Within r²SCAN+rVV10, Na3Mn2BiO6 (C2/m) (at 10 GPa) is found to have a magnetic moment of 0.0 μB per atom. NbTi₃CN₂ (No. 44) was studied in PET-OMat-S (machine-learned potential), where its bulk modulus equals 222 GPa. Within MS2, magnesium titanium chloride (MgTiCl₆) (No. 143) (remark: doubtful: it includes the strain energy of another functional's geometry) is found to have an energy relative to the R-3 order of 26.43 meV/atom. La₄Mg₄N₄SO₃ (No. 8) (+4.5% biaxial strain parallel to (001)) was studied in PET-OMAD-S+D3(BJ) (machine-learned potential), where its energy relative to the unstrained cell equals 18.52 meV/atom and its mean in-plane stress, positive in tension equals 3.730 GPa. Within HSEsol, V4WC4P (R-3m) is found to have a density of states within about 0.2 eV of the Fermi level of 0.514 states/eV per atom. CSe2 (P42/mnm) (at 3 GPa) was studied in SOGGA (remark: doubtful), where its hole mass (harmonic mean over directions) equals 0.553 m_e. potassium strontium lead iodide (K₂SrPbI₆) (No. 225) was studied in PET-OMAD-S (machine-learned potential), where its formation energy equals -1.3 eV per atom. C₆H₇FO₃ (No. 1) was studied in r²SCAN+D3(BJ), where its theoretical smallest direct gap equals 5.545 eV. BeMgSi₂As₄ (No. 82) (-3% biaxial strain parallel to (001)) was studied in r2SCAN, where its electron effective mass equals 0.33 electron masses. Within r²SCAN+rVV10, Rh₆NiCu intermetallic (No. 12) is found to have a magnetic moment of 0.3 μB per atom. Within r²SCAN+D3(BJ), Hf3Se2Te4 (P-3m1) is found to have a formation energy of -1.2 eV per atom. Within HSE06+D3, C₆H₁₁Cl₃O₂ (No. 14) is found to have a lattice constant a of 12.58 Å, a lattice constant b of 4.985 Å, a lattice constant c of 16.32 Å, a density of 1.628 g/cm³, a mean distance to the nearest neighbour of 1.166 Å and a β of the conventional cell of 118.0 °.